Calculated properties

monoclinic InGaZnO4 in P2/m, nearest-neighbor V_O–Sn_Ga pair, cations ordered, O site, first shell of 2 Ga + 2 Zn with mean distance 1.99 Å, m_tot = 0 μB at q = +3 and 1 μB at q = +2, metastable (not lowest-energy) state at q = +3; HSE06 + one-dimensional multiphonon theory (remark: one charge is never the lowest (negative U); the pair isn't bound at some charges; from an extrapolated curve; near or past the s-wave limit, so it only shows fast capture; such values missed their lab check badly, and real capture can be far faster); direct multiphonon capture cross-section at 300 K (electron capture at charge +3): 4.5e-13 cm²; direct multiphonon capture cross-section at 150 K (electron capture at charge +3): 2.8e-13 cm²; direct multiphonon capture cross-section at 450 K (electron capture at charge +3): 5.9e-13 cm²; direct multiphonon capture coefficient at 300 K (electron capture at charge +3): 1.1e-05 cm³/s; activation energy of the capture cross-section near 300 K (electron capture at charge +3): 0.02 eV
amorphous In-Ga-Zn oxide (In:Ga:Zn = 2:2:1), In atom (bonded to 5 O at 2.06 to 2.20 Å) (the lower in coupling of 2 such), defect-free, quenched sample 5; r2SCAN with semicore states (remark: such values missed their lab check, which had only other elements; a learned potential made the glass); quadrupole coupling C_Q of ¹¹⁵In: -193 MHz
hexafluorobutadiene adsorbed on α-cristobalite SiO2(101) with 4.9 Si-CH3 per nm², molecularly adsorbed at 0.61 per nm²; r2SCAN+rVV10 (remark: at best metastable, as a reacted form is lower in r2SCAN+rVV10); net Bader charge on the adsorbate: -0.02 e; vacuum level shift on adsorption: -0.12 eV
calcium-doped ZrO2 in the polar Pca2_1 phase, Ca on 3.12% of cation sites with compensating V_O on 1.56% of O sites, (001) epitaxial film, biaxial strain of +2%, alloy modelled by one Zr31CaO63 SQS, spatially uniform switching by oxygen transit through the metal planes, via Pbcm; r2SCAN+rVV10; mean travel of the anions relative to the cations: 0.737 Å; effective charge of an anion over its travel: -2.06 e
the reaction AlH(CH3)Cl* → AlHCl* + CH3* on Al-terminated RuAl(100); RPBE//rev-vdW-DF2; activation barrier from the adsorbed reactant: 1.17 eV; energy of the transition state relative to the gas-phase reactant: -0.44 eV
gaseous PI3, name: phosphorus triiodide; ωB97X-D3(BJ); zero-point energy: 0.087 eV
C segregated at the Σ9 (114)[1-10] symmetric tilt grain boundary in fcc Cu, lowest-energy site, one solute atom per 1.08 nm²; r2SCAN; shortest C-Cu distance from the solute: 1.97 Å; Bader charge of the C solute: -1.03 e; Voronoi volume of the C solute: 7.2 Å³
gaseous Si(NMe2)3⁺, cation of: tris(dimethylamido)silicon; ωB97M-V//ωB97X-D3(BJ); ground-state spin multiplicity: 1
(Ca, V) co-doped layered hexagonal AlN with 8.33% Ca and 4.17% V on the cation sites, layers held flat, fully relaxed, single Al42Ca4V2N48 SQS; HSE06 on r2SCAN+rVV10 geometries (remark: not checked against measurements); energy relative to the wurtzite phase: 189.4 meV per formula unit
a Si dangling bond (backed by three C) near the interface of Al2O3 on 4H-SiC(0001), 0.9 Å into the 4H-SiC from interface 1, the Si face, (0001), of 4H-SiC against Al2O3, total charge +1, reaction: Si-H + H on an anion → bare Si + H2; r2SCAN (remark: one path at one site in one model; the H2 is bound to the site; a doubtful saddle; no saddle lies above both ends; the same calculation in HSE06 missed its lab check); energy of the transition state relative to the neutral dangling bond alone, H2 in the gas and a hole at the valence edge of 4H-SiC: -1.01 eV
hexagonal SiC in P6_3mc, knocked-on silicon atom, 4H structure, 0 K, supercell of 192 atoms, struck atom 4-fold coordinated by C on one of the symmetry-distinct sites, initial kinetic energy 24.8 eV, directed ≈3° from [10-10] and 17° from the line to a bonded atom, aimed 0.5 Å wide of the C atom 1.8 Å down the path, one simulation; r2SCAN molecular dynamics; kinetic energy of the struck atom (at 3.45 fs): 21.04 eV; kinetic energy of the struck atom (at 5.19 fs): 15.61 eV; kinetic energy of the struck atom (at 8.02 fs): 7.22 eV; kinetic energy of the struck atom (at 10.78 fs): 4.16 eV; kinetic energy of the struck atom (at 16.79 fs): 1.99 eV; kinetic energy of the struck atom (at 24.45 fs): 0.83 eV
isolated neutral Cd–W atom pair, lowest electronic state found, head-on collision, vs. center-of-mass energy; scalar-relativistic r2SCAN (remark: not checked against measurements; lacks spin-orbit coupling, which matters here); distance of closest approach (at 1 eV): 2.239 Å; distance of closest approach (at 3 eV): 2.065 Å; distance of closest approach (at 10 eV): 1.803 Å; distance of closest approach (at 30 eV): 1.523 Å; distance of closest approach (at 100 eV): 1.221 Å
otherwise bare GaN(10-10), reaction NH3(g) + CH3* → NH2* + CH4(g) (exchange with a surface group; the molecule's H atom bonds to the surface group's C atom, and the rest of the molecule stays on the surface) at a surface Al atom next to N, H* on an N next to the site, 1.32 nm² cell; rev-vdW-DF2//r2SCAN+rVV10 (remark: not checked against measurements); adsorption energy before reaction (negative if bound): -1.56 eV; reaction energy (from the separated reactants to the separated products): -0.91 eV; reaction energy (from the separated reactants to the adsorbed products, before desorption): -1.10 eV; desorption energy of the gaseous product: 0.19 eV
amorphous Ga2O3, O atom (neighbours Ga at 1.82 Å (which has 4 O), Ga at 1.90 Å (5 O), Ga at 1.97 Å (5 O)), defect-free, melt-quenched sample 3; r2SCAN ΔSCF (remark: not checked against measurements; a learned potential made the glass); core-level O 1s binding-energy shift (relative to its element's mean in the defect-free film): -0.26 eV
Si cluster model SiH(SiH3)2-H undergoing Si-H oxidation by Cl2 in water, oxidation in a single elementary step, 1 molar etchant, 3 more waters included explicitly; LC-ωPBE-D3(BJ)/SMD//B3LYP-D4 (remark: this method missed its lab check); Gibbs energy of the reactant complex relative to the separated reactants (25 °C): 27.0 kJ/mol; Gibbs energy of the transition state relative to the separated reactants (Si-O forms, H-Cl forms, Si-H breaks, Cl-Cl breaks and 2 H transfers, 25 °C): 54.2 kJ/mol; Gibbs energy of the product complex relative to the separated reactants (25 °C): -302.9 kJ/mol
reaction Ru(cyclo[CCHCHCHCH])(Cp)* → Ru(Cp)* + cyclo[CCHCHCHCH]* on Ru/Si-terminated CsCl-type RuSi(110); r2SCAN+rVV10//rev-vdW-DF2 (remark: this method puts whole depositions too far uphill); reaction energy (each species adsorbed separately): 0.37 eV